Simulation summary

With DFT (r2SCAN), we obtain for CaMn3Pt4O12 [Im-3] a ρ_calc of 8.76 g/cc, a formation energy with respect to competing phases of 246 meV/atom, an E_coh per atom of 4.71 eV per atom and a density of states at the Fermi energy of 0.15 per eV per atom.
Calculations on CsTaTe3 [P63/mmc, no. 194] with DFT (r2SCAN) yield a ρ_calc of 6.20 g/cc, a formation energy with respect to competing phases of -68 meV/atom and a density of states at the Fermi energy of 0.351 per eV per atom.
With r²SCAN+rVV10, we obtain for MnSb2Se4 [C2/m] a ρ_calc of 5.58 g/cc, a formation energy with respect to competing phases of -2 meV/atom and an E_coh per atom of 3.31 eV per atom.
With r²SCAN+rVV10, we obtain for Cs3Ag3Bi2 [P-3m1, no. 164] a ρ_calc of 5.89 g/cc, a formation energy with respect to competing phases of 183 meV/atom and an E_coh per atom of 2.28 eV per atom.
With r²SCAN+rVV10, we obtain for BaBi2 [Cmcm, no. 63] a ρ_calc of 8.37 g/cc, a formation energy with respect to competing phases of 31 meV/atom, an E_coh per atom of 3.23 eV per atom and a density of states at the Fermi energy of 0.24 per eV per atom.
Calculations on Rb2CuBeCl6 [P21/m, no. 11] with r²SCAN+rVV10 yield a ρ_calc of 2.63 g/cc, a formation energy with respect to competing phases of 89 meV/atom and an E_coh per atom of 3.40 eV per atom.
With DFT (r2SCAN), we obtain for Co4NiZn [Amm2, no. 38] a ρ_calc of 9.01 g/cc, a formation energy with respect to competing phases of 107 meV/atom, an E_coh per atom of 4.15 eV per atom and a density of states at the Fermi energy of 0.54 per eV per atom.
With r²SCAN+D4, we obtain for Hg3AsSe4I [P31c, no. 159] a ρ_calc of 6.96 g/cc and a formation energy with respect to competing phases of 63 meV/atom.
Calculations on LiGeI3 [R3m, no. 160] with r²SCAN+D4 yield a ρ_calc of 4.38 g/cc.
Calculations on Mg2Zr5O12 [P1, no. 1] with DFT (PBE) yield a ρ_calc of 5.16 g/cc, a formation energy with respect to competing phases of 23 meV/atom and an E_coh per atom of 7.00 eV per atom.
With DFT (PBE), we obtain for CsCoSn2S6 [P-31m, no. 162] a ρ_calc of 3.44 g/cc, a formation energy with respect to competing phases of -52 meV/atom and an E_coh per atom of 3.67 eV per atom.
With DFT (r2SCAN), we obtain for TlGdMg2O5 [Cmcm, no. 63] a ρ_calc of 7.56 g/cc, a formation energy with respect to competing phases of 88 meV/atom and an E_coh per atom of 5.12 eV per atom.
With DFT (r2SCAN), we obtain for LaFe4Al8 [I4/mmm, no. 139] a ρ_calc of 4.83 g/cc, a formation energy with respect to competing phases of -19 meV/atom, an E_coh per atom of 4.28 eV per atom and a density of states at the Fermi energy of 0.49 per eV per atom.
With DFT (r2SCAN), we obtain for double perovskite Ca2FeOsO6 [P21/c, no. 14] a ρ_calc of 6.18 g/cc, a formation energy with respect to competing phases of -47 meV/atom and an E_coh per atom of 5.64 eV per atom.
Calculations on Mn2SbI [P4mm, no. 99] with r²SCAN+rVV10 yield a ρ_calc of 5.08 g/cc and an E_coh per atom of 2.98 eV per atom.
Calculations on Te4O11F2 [C2/c, no. 15] with DFT (r2SCAN) yield a ρ_calc of 6.08 g/cc, a formation energy with respect to competing phases of 15 meV/atom and an E_coh per atom of 3.56 eV per atom.